Calculated properties

Compound & Symmetry & System & Functional & Result & experiment \\
\hline
BaMgSi & P4/nmm & temperature: 300 & PET-OMAD, anharmonic (SCPH), on a structure that the potential relaxed and DFT didn't & lowest static phonon frequency in the supercell at room temperature (SCPH, machine-learned potential) 35 1/cm; lowest cell-doubling ω$_{static}$ (SCPH, 300 K, MLIP) 35 1/cm; SCPH anharmonicity score at room temperature computed with a machine-learned interatomic potential 0.22; vibrational free energy F$_{vib}$ at room temperature (SCPH, ML potential) -26.4 meV/atom; onset temperature of phonon stability (SCPH, ML potential) 0.0 K & - \\
Ca$_2$Mg$_5$Pd$_3$ & P4/mbm & - & r2SCAN & calculated E$_g$ 0.0 eV & - \\
antimony selenoiodide & Pnma & - & r2SCAN, of the electrons alone & birefringence 0.915; index of refraction (n) 3.126 & - \\
rutile ruthenium dioxide & - & - & PBEsol & intrinsic resistivity at 300 K 41 μΩ-cm & resistivity = 40 μΩ cm (298 K) \\